- interstitial H in amorphous InGaZnO4 of low density (5.24 g/cm³), 168-atom sample no. 6: r²SCAN + transition-state theory (remark: a learned potential made the glass; the activation energy is too high, to judge by measurements) log10 of the defect diffusion coefficient in cm²/s for charge state +1 at 100 °C -21.3, log10 of the defect diffusion coefficient in cm²/s for charge state +1 at 200 °C -17.1, log10 of the defect diffusion coefficient in cm²/s for charge state +1 at 300 °C -14.3, log10 of the defect diffusion coefficient in cm²/s for charge state +1 at 400 °C -12.4